{"formula": "beta-Ga2O3", "sg": "C2/m", "case": "Ca on Ga's site next to a vacancy of Ga, charge -1, spin 1/2, on the Ga site with 4 O at a mean 1.84 Å and the Ga site with 6 O at a mean 2.00 Å, about C1 symmetry, nucleus: Ga with 4 O at 1.80 to 1.97 Å, 2.71 Å from the atom with the most spin", "xc": "r²SCAN on HSE06 geometries", "⁶⁹Ga quadrupole coupling constant [MHz]": 45.1, "∫(ρ↑ − ρ↓) dV over the atom's Voronoi cell [electrons]": -0.004}
{"formula": "wurtzite GaN", "sg": "P63mc", "case": "B on Ga's site next to F on N's site, charge +1, spin 1/2, about C1 symmetry, nucleus: Ga with 3 N at 1.91 to 1.92 Å and 1 F at 1.97 Å, 3.33 Å from the atom with the most spin", "xc": "PBEsol on HSE06 geometries", "remark": "this charge is never the stable one", "⁶⁹Ga quadrupole coupling constant [MHz]": 58.5, "∫(ρ↑ − ρ↓) dV over the atom's Voronoi cell [electrons]": 0.043}